First-principles data

Calculations on Sn₂MnZr₄Hf₂ (Amm2) with MACE-MPA-0 (machine-learned potential) (remark: doubtful: it relaxed to a cell whose proportions differ from the given one's by over 8%; without LO-TO splitting) yield a highest zone-center phonon frequency of 207 cm-1.